Relaxed structures from a DFT study of HCO adsorbed on Mo(110) precovered with 10.7 CO per nm²

They can include metastable forms and reference structures, such as a clean host or a free molecule. Learned potentials proposed many of the starting structures, and made any amorphous part.

A slab (C13HMo64O13), relaxed in rev-vdW-DF2 with the first 32 atoms held:
91
Lattice="10.9074 0 0 -3.6358 10.2836 0 0 0 22.5" pbc="T T F"
Mo 0 0 6
Mo 2.727 0 6
Mo 5.454 0 6
Mo 8.181 0 6
Mo -0.909 2.571 6
Mo 1.818 2.571 6
Mo 4.545 2.571 6
Mo 7.272 2.571 6
Mo -1.818 5.142 6
Mo 0.909 5.142 6
Mo 3.636 5.142 6
Mo 6.363 5.142 6
Mo -2.727 7.713 6
Mo 0 7.713 6
Mo 2.727 7.713 6
Mo 5.454 7.713 6
Mo 0.909 1.285 8.226
Mo 3.636 1.285 8.226
Mo 6.363 1.285 8.226
Mo 9.089 1.285 8.226
Mo 0 3.856 8.226
Mo 2.727 3.856 8.226
Mo 5.454 3.856 8.226
Mo 8.181 3.856 8.226
Mo -0.909 6.427 8.226
Mo 1.818 6.427 8.226
Mo 4.545 6.427 8.226
Mo 7.272 6.427 8.226
Mo -1.818 8.998 8.226
Mo 0.909 8.998 8.226
Mo 3.636 8.998 8.226
Mo 6.363 8.998 8.226
Mo 8.167 0.017 10.428
Mo 1.821 2.571 10.444
Mo 7.29 2.555 10.441
Mo 9.996 2.57 10.437
Mo -2.705 7.699 10.447
Mo 2.716 7.714 10.442
Mo -0.901 10.279 10.448
Mo 5.45 0.003 10.454
Mo 4.563 2.574 10.47
Mo -1.815 5.145 10.457
Mo 0.905 5.149 10.451
Mo 6.361 5.123 10.469
Mo 3.619 5.158 10.483
Mo 0.009 7.709 10.469
Mo 5.462 7.726 10.459
Mo 7.255 10.273 10.466
Mo 5.478 3.847 12.59
Mo 2.701 3.87 12.634
Mo 3.642 9.001 12.638
Mo 6.324 8.996 12.605
Mo 0.897 1.292 12.69
Mo 3.625 1.292 12.691
Mo 6.362 1.292 12.699
Mo 9.071 1.264 12.695
Mo 8.174 3.848 12.683
Mo -0.002 3.861 12.682
Mo -0.916 6.413 12.713
Mo 7.256 6.441 12.682
Mo 4.525 6.453 12.658
Mo -1.831 8.998 12.673
Mo 0.909 9.006 12.722
Mo 1.824 6.437 12.769
O 4.239 4.729 14.067
C 3.088 5.503 14.253
C 6.227 7.049 14.317
C 2.802 2.096 14.363
C -2.806 9.527 14.374
C 5.558 1.808 14.492
C 0.068 1.851 14.461
C 7.373 4.357 14.482
C -0.551 4.477 14.544
C -1.78 6.967 14.472
C 1.05 7.046 14.545
C 0.152 9.657 14.501
C 8.306 1.502 14.564
C 3.361 9.117 14.666
H 2.917 5.602 15.335
O 5.831 7.259 15.403
O 2.639 2.477 15.459
O -3.182 9.571 15.48
O -0.052 1.951 15.615
O 5.369 2.028 15.618
O 7.076 4.48 15.599
O -1.995 7.077 15.613
O -0.055 9.819 15.636
O 8.138 1.572 15.71
O -0.669 4.614 15.691
O 0.913 7.136 15.698
O 3.25 9.134 15.814

A slab (C13HMo64O13), relaxed in rev-vdW-DF2 with the first 32 atoms held:
91
Lattice="10.9074 0 0 -3.6358 10.2836 0 0 0 22.5" pbc="T T F"
Mo 0 0 6
Mo 2.727 0 6
Mo 5.454 0 6
Mo 8.181 0 6
Mo -0.909 2.571 6
Mo 1.818 2.571 6
Mo 4.545 2.571 6
Mo 7.272 2.571 6
Mo -1.818 5.142 6
Mo 0.909 5.142 6
Mo 3.636 5.142 6
Mo 6.363 5.142 6
Mo -2.727 7.713 6
Mo 0 7.713 6
Mo 2.727 7.713 6
Mo 5.454 7.713 6
Mo 0.909 1.285 8.226
Mo 3.636 1.285 8.226
Mo 6.363 1.285 8.226
Mo 9.089 1.285 8.226
Mo 0 3.856 8.226
Mo 2.727 3.856 8.226
Mo 5.454 3.856 8.226
Mo 8.181 3.856 8.226
Mo -0.909 6.427 8.226
Mo 1.818 6.427 8.226
Mo 4.545 6.427 8.226
Mo 7.272 6.427 8.226
Mo -1.818 8.998 8.226
Mo 0.909 8.998 8.226
Mo 3.636 8.998 8.226
Mo 6.363 8.998 8.226
Mo 0.008 0.023 10.445
Mo 8.184 0.009 10.441
Mo 1.792 2.539 10.428
Mo 7.273 2.563 10.445
Mo 9.975 2.598 10.431
Mo -2.707 7.722 10.431
Mo -0.894 10.267 10.435
Mo 1.812 10.274 10.429
Mo 4.557 2.578 10.471
Mo 3.634 5.147 10.473
Mo 6.355 5.132 10.481
Mo 9.08 5.139 10.47
Mo 0.904 5.164 10.477
Mo -0.007 7.704 10.455
Mo 2.729 7.691 10.48
Mo 5.462 7.716 10.455
Mo 0.887 1.276 12.581
Mo 2.715 3.824 12.645
Mo 3.661 1.302 12.657
Mo 6.397 1.328 12.696
Mo 9.076 1.272 12.653
Mo -0.006 3.828 12.7
Mo 5.452 3.87 12.656
Mo 8.175 3.864 12.702
Mo 4.516 6.38 12.707
Mo 7.218 6.378 12.704
Mo 1.83 6.466 12.685
Mo 6.311 8.931 12.7
Mo -1.84 9.012 12.682
Mo 0.936 8.986 12.675
Mo 3.635 9.018 12.655
Mo -0.895 6.44 12.774
C 3.54 4.871 14.236
O 3.209 6.205 14.34
C 6.543 5.434 14.37
C 0.183 5.924 14.446
C -2.013 7.04 14.429
C -2.574 9.827 14.389
C 0.657 3.116 14.468
C 3.401 1.813 14.599
C 6.284 2.032 14.601
C 8.812 3.785 14.646
C 5.768 8.286 14.551
C 0.213 9.188 14.572
C 3 9.329 14.566
C 9.145 0.898 14.665
H 3.964 4.485 15.181
O 6.279 5.174 15.487
O -2.767 10.122 15.502
O 0.834 2.874 15.592
O 0.525 5.84 15.56
O -2.247 7.175 15.568
O 3.363 2 15.74
O 6.271 2.281 15.733
O 5.588 8.032 15.669
O 0.011 9.199 15.713
O 2.882 9.394 15.717
O 9.135 0.799 15.813
O 8.968 3.825 15.789

A slab (C13HMo64O13), relaxed in rev-vdW-DF2 with the first 32 atoms held:
91
Lattice="10.9074 0 0 -3.6358 10.2836 0 0 0 22.5" pbc="T T F"
Mo 0 0 6
Mo 2.727 0 6
Mo 5.454 0 6
Mo 8.181 0 6
Mo -0.909 2.571 6
Mo 1.818 2.571 6
Mo 4.545 2.571 6
Mo 7.272 2.571 6
Mo -1.818 5.142 6
Mo 0.909 5.142 6
Mo 3.636 5.142 6
Mo 6.363 5.142 6
Mo -2.727 7.713 6
Mo 0 7.713 6
Mo 2.727 7.713 6
Mo 5.454 7.713 6
Mo 0.909 1.285 8.226
Mo 3.636 1.285 8.226
Mo 6.363 1.285 8.226
Mo 9.089 1.285 8.226
Mo 0 3.856 8.226
Mo 2.727 3.856 8.226
Mo 5.454 3.856 8.226
Mo 8.181 3.856 8.226
Mo -0.909 6.427 8.226
Mo 1.818 6.427 8.226
Mo 4.545 6.427 8.226
Mo 7.272 6.427 8.226
Mo -1.818 8.998 8.226
Mo 0.909 8.998 8.226
Mo 3.636 8.998 8.226
Mo 6.363 8.998 8.226
Mo 8.183 0.003 10.449
Mo 10.889 0.013 10.441
Mo 1.818 2.574 10.435
Mo 7.297 2.553 10.439
Mo 9.996 2.568 10.448
Mo 0.903 5.154 10.449
Mo 2.713 7.714 10.449
Mo 5.451 7.712 10.435
Mo 4.563 2.575 10.466
Mo -1.816 5.142 10.452
Mo 6.365 5.123 10.466
Mo 3.617 5.155 10.477
Mo -2.713 7.724 10.468
Mo 0.019 7.699 10.466
Mo -0.915 10.266 10.468
Mo 1.818 10.282 10.452
Mo 5.477 3.84 12.587
Mo 2.699 3.881 12.632
Mo 4.512 6.445 12.633
Mo -1.841 9.014 12.606
Mo 0.919 1.276 12.69
Mo 3.623 1.3 12.69
Mo 6.372 1.289 12.689
Mo 9.096 1.281 12.7
Mo 8.18 3.847 12.689
Mo 0.009 3.859 12.663
Mo -0.922 6.427 12.708
Mo 7.254 6.434 12.69
Mo 0.905 9.01 12.708
Mo 3.636 8.989 12.663
Mo 6.375 8.992 12.69
Mo 1.819 6.427 12.773
O 4.23 4.721 14.058
C 3.101 5.52 14.255
C 2.836 2.154 14.352
C 6.185 6.891 14.352
C -1.83 7.086 14.407
C -0.018 9.648 14.408
C 5.571 1.829 14.475
C 8.359 1.8 14.518
C 7.404 4.42 14.476
C 0.993 7.011 14.536
C 0.262 1.524 14.598
C -0.515 4.345 14.576
C 3.008 9.32 14.578
C 5.928 9.529 14.6
H 2.944 5.63 15.339
O 2.695 2.571 15.439
O 5.745 6.885 15.439
O -2.071 7.371 15.515
O -0.367 9.779 15.516
O 5.391 2.047 15.604
O 7.139 4.518 15.604
O 0.125 1.609 15.744
O 8.204 1.909 15.666
O -0.655 4.494 15.717
O 0.838 7.121 15.685
O 2.821 9.402 15.719
O 5.804 9.63 15.746

A slab (C13HMo64O13), relaxed in rev-vdW-DF2 with the first 32 atoms held:
91
Lattice="10.9074 0 0 -3.6358 10.2836 0 0 0 22.5" pbc="T T F"
Mo 0 0 6
Mo 2.727 0 6
Mo 5.454 0 6
Mo 8.181 0 6
Mo -0.909 2.571 6
Mo 1.818 2.571 6
Mo 4.545 2.571 6
Mo 7.272 2.571 6
Mo -1.818 5.142 6
Mo 0.909 5.142 6
Mo 3.636 5.142 6
Mo 6.363 5.142 6
Mo -2.727 7.713 6
Mo 0 7.713 6
Mo 2.727 7.713 6
Mo 5.454 7.713 6
Mo 0.909 1.285 8.226
Mo 3.636 1.285 8.226
Mo 6.363 1.285 8.226
Mo 9.089 1.285 8.226
Mo 0 3.856 8.226
Mo 2.727 3.856 8.226
Mo 5.454 3.856 8.226
Mo 8.181 3.856 8.226
Mo -0.909 6.427 8.226
Mo 1.818 6.427 8.226
Mo 4.545 6.427 8.226
Mo 7.272 6.427 8.226
Mo -1.818 8.998 8.226
Mo 0.909 8.998 8.226
Mo 3.636 8.998 8.226
Mo 6.363 8.998 8.226
Mo 8.185 0 10.442
Mo 10.893 0.018 10.441
Mo 7.279 2.547 10.437
Mo -0.911 2.579 10.445
Mo 1.804 2.561 10.383
Mo 0 7.7 10.448
Mo 1.812 10.273 10.443
Mo 4.558 2.58 10.473
Mo 6.359 5.121 10.47
Mo 9.077 5.139 10.464
Mo 0.907 5.169 10.466
Mo 3.631 5.155 10.471
Mo -2.711 7.733 10.458
Mo 2.724 7.694 10.485
Mo 5.466 7.707 10.457
Mo -0.92 10.272 10.463
Mo 2.699 3.836 12.635
Mo 5.465 3.867 12.624
Mo -1.837 8.985 12.618
Mo 0.866 1.227 12.688
Mo 3.632 1.306 12.672
Mo 6.397 1.326 12.695
Mo 9.087 1.271 12.674
Mo -0.01 3.826 12.693
Mo 8.201 3.87 12.686
Mo -0.874 6.443 12.739
Mo 4.512 6.367 12.705
Mo 1.816 6.467 12.678
Mo 6.325 8.948 12.686
Mo 0.924 9.006 12.677
Mo 3.645 9.016 12.669
Mo 7.241 6.393 12.75
C 3.478 4.908 14.237
O 3.168 6.244 14.336
C -2.343 7.26 14.283
C 0.647 0.332 14.502
C 3.07 1.958 14.5
C 5.923 2.185 14.468
C 6.283 5.935 14.482
C 0.096 6.152 14.508
C 0.052 9.41 14.464
C 2.818 9.4 14.494
C 0.362 3.243 14.605
C 5.606 8.777 14.592
C 8.69 1.353 14.683
C 8.498 4.217 14.689
H 3.898 4.515 15.18
O -2.334 7.515 15.437
O 0.611 0.07 15.634
O 2.957 2.16 15.639
O 5.795 2.548 15.571
O 5.994 5.766 15.599
O 0.435 6.119 15.62
O -0.247 9.468 15.586
O 2.654 9.499 15.643
O 5.43 8.643 15.727
O 8.589 1.348 15.831
O 0.43 3.106 15.752
O 8.596 4.379 15.827
